MgZnAl2Sb2Te2 (space group Pmn21) was studied in r²SCAN, where its formation energy equals -0.53 eV/atom. Within GGA-PBEsol, PaRe2Ge (space group Fm-3m) is found to have a formation energy of 0.23 eV/atom. Within r2SCAN+rVV10, Cs2S2O6 (cesium dithionate) (space group P63mc) is found to have a formation energy of -1.83 eV/atom. Within r2SCAN+rVV10, potassium sodium gallium antimonide (K2NaGaSb2) (space group Ibam) is found to have a formation energy of -0.56 eV/atom. Within r²SCAN, Ti4B2C2O (space group P-6m2) is found to have a formation energy of -1.46 eV/atom. copper titanium oxide (Cu12Ti5O16) (space group I23) was studied in HSE, where its formation energy equals -1.64 eV/atom. Within HSE, YSc3O6 (space group Ia-3) is found to have a formation energy of -3.70 eV/atom. Within HSE06+D3, KPbLaSn2Te5 (space group R3m) is found to have a formation energy of -0.87 eV/atom. A-lanthana was studied in HSE, where its formation energy equals -3.51 eV/atom. In the lab, La2O3 (P-3m1) shows a formation enthalpy of -1793.7 kJ/mol (A-type, 298 K). Bi2S3 (space group P21/m) was studied in r2SCAN+D4, where its formation energy equals -0.42 eV/atom. In experiments on Bi2S3 (orthorhombic, Pnma), the formation enthalpy is -143.1 kJ/mol (298 K). Within r²SCAN, intermetallic CuAl4 (space group I4/mmm) is found to have a formation energy of -0.07 eV/atom. intermetallic V2Be3Zn (space group P63/mmc) was studied in GGA-PBEsol, where its formation energy equals -0.15 eV/atom. Within HSE, Be4SeS3 (space group I-42m) is found to have a formation energy of -1.12 eV/atom. TlSbPo2 (space group P63/mmc) was studied in r2SCAN+rVV10, where its formation energy equals -0.12 eV/atom. Within r²SCAN, intermetallic AgIn2 (space group Fm-3m) is found to have a formation energy of -0.07 eV/atom. Within r2SCAN+rVV10, KBa3Hf2Nb2O12 (space group P-4m2) is found to have a formation energy of -3.37 eV/atom.